First-principles data

According to r²SCAN on PBEsol geometries, random substitution of tungsten by tantalum in WC in P-6m2 (11.8 per 100 lattice sites, or 24% of the W sites) has an approx. W share of PDOS(EF) of 57 %, an approx. C share of PDOS(EF) of 14 % and an approx. Ta share of PDOS(EF) of 29 %. At the r²SCAN on PBEsol geometries level, random substitution of aluminum by sulfur in CuAl2 in I4/mcm (11.9 per 100 lattice sites, or 18% of the Al sites) (remark: the lattice partly rebuilt itself on relaxing) shows an approx. Cu share of PDOS(EF) of 54 %, an approx. Al share of PDOS(EF) of 35 % and an approx. S share of PDOS(EF) of 12 %. At the r²SCAN on PBEsol geometries level, random substitution of tungsten by iodine in W in Im-3m (6.0 per 100 lattice sites) shows an approx. W share of PDOS(EF) of 97 % and an approx. I share of PDOS(EF) of 3 %. According to r²SCAN on PBEsol geometries, random substitution of aluminum by gallium in Al3Sc in Pm-3m (25.0 per 100 lattice sites, or 33% of the Al sites) has an approx. Sc share of PDOS(EF) of 57 %, an approx. Al share of PDOS(EF) of 16 % and an approx. Ga share of PDOS(EF) of 26 %. At the r²SCAN on PBEsol geometries level, random substitution of copper by germanium in Cu in Fm-3m (2.9 per 100 lattice sites) shows an approx. Cu share of PDOS(EF) of 97 % and an approx. Ge share of PDOS(EF) of 3 %. At the r²SCAN on PBEsol geometries level, randomly placed In atoms on Mo sites in Mo in Im-3m (12.0 per 100 lattice sites) shows an approx. Mo share of PDOS(EF) of 95 % and an approx. In share of PDOS(EF) of 5 %. At the r²SCAN on PBEsol geometries level, randomly placed Ni atoms on Ta sites in Ta in Im-3m (12.0 per 100 lattice sites) shows an approx. Ta share of PDOS(EF) of 89 % and an approx. Ni share of PDOS(EF) of 11 %. According to r²SCAN on PBEsol geometries, random substitution of iridium by fluorine in IrAl in Pm-3m (6.1 per 100 lattice sites, or 12% of the Ir sites) (remark: many defects may have changed form on relaxing; not fully relaxed) has an approx. Ir share of PDOS(EF) of 91 %, an approx. Al share of PDOS(EF) of 7 % and an approx. F share of PDOS(EF) of 2 %.